First-principles data

ZrSn₃S₄Se₄ (space group P3m1) | r2SCAN+D3(BJ) | crystal density: 4.981 g/cc | avg. NN distance rNN: 2.592 Å | unit-cell parameter a: 7.507 Å | c-axis length: 6.089 Å | average distance from the Zr site to its 6 nearest neighbors: 2.656 Å
ZnPtO₃ (space group R3c) | HSE06 hybrid DFT | crystal density: 9.781 g/cc | avg. NN distance rNN: 1.984 Å | unit-cell parameter a: 5.192 Å | c-axis length: 13.46 Å | average distance between Zn and its 6 nearest neighbours: 2.120 Å